Calculated properties

With r2SCAN on r2SCAN+rVV10 geometries, we obtain for a C atom (bonded to H and 2 O) of intact adsorbed HCOOH on a-HfO2 (6.7 F/nm²) (surface coverage 0.84 nm⁻²) (remark: one small patch, and a learned potential made the glass; the surface is metastable, as it has a lower form; at best metastable, as a reacted form is lower; a bond of the surface opens; less sure, as electrons probably drifted into a level that the hole pulls down) a net Bader charge of the core-ionized carbon atom, core-hole charge included of 0.48 e and an extra electrons in the adsorbate's Bader volumes with the core hole relative to the ground state (overestimate of charge transfer) of 0.46.